We ran r2SCAN molecular dynamics on the recoil ejection of Cl from the surface of Cl/Mo(100) at a coverage of 1.3 atoms/nm² (one trajectory with 4.892 eV imparted along the outward normal to the topmost atom, Cl, held to the surface by 2 Cl-Mo bonds, 0.79 nm² surface cell at 0 K) (remark: the fragment may still share charge with the slab where its flight was stopped) and found that its outward z-displacement of Cl at time 10.19 fs is 0.51 angstrom, its outward z-displacement of Cl at time 22.19 fs is 1.04 angstrom, its outward z-displacement of Cl at time 36.3 fs is 1.58 angstrom, its outward z-displacement of Cl at time 50.09 fs is 2.02 angstrom and its outward z-displacement of Cl at time 69.33 fs is 2.55 angstrom.
When the recoil ejection of Cl from the surface of Cl/Pt(111) at a coverage of 1.2 atoms/nm² (one trajectory with 3.014 eV imparted along the outward normal to the topmost atom, Cl, held to the surface by 3 Cl-Pt bonds, 0.80 nm² surface cell at 0 K) is calculated with r2SCAN molecular dynamics, the outward z-displacement of Cl at time 14.49 fs is 0.57 angstrom, the outward z-displacement of Cl at time 27.71 fs is 1.01 angstrom, the outward z-displacement of Cl at time 47.81 fs is 1.53 angstrom, the outward z-displacement of Cl at time 73.92 fs is 2.03 angstrom and the outward z-displacement of Cl at time 105.18 fs is 2.50 angstrom.